Computed values

- amorphous InGaZnO4 (cooled at 3 K/ps), O atom (bonded to 1 In and 2 Ga at 1.84 to 2.28 Å), defect-free, quenched sample 5: r²SCAN (remark: such values missed their lab check; a learned potential made the glass) ¹⁷O QCC (C_Q) 4.50 MHz, asymmetry parameter η of the electric field gradient tensor 0.40